| formula | case | functional | remark | infrared intensity per cell for polarization perpendicular to the surface [km/mol] |
|---|---|---|---|---|
| hydroxylated α-cristobalite SiO$_{2}$(101) (single silanols, 4.9 OH/nm²) | band of the Si-O stretch of O bonded to Hf and Si (mixed with the Hf-O stretch of O bonded to Hf and Si; one mode per cell) at the reacting site before the step O-Hf(C5H5)(NMe2)2* → O-HfH(C5H5)(NMe2)* + MeN=CH2 (earlier: HfCp(NMe2)3 binds at O-H and loses NMe2 as HNMe2), 1.6 nm² per periodic cell | GGA-PBEsol | not checked against measurements | 140 |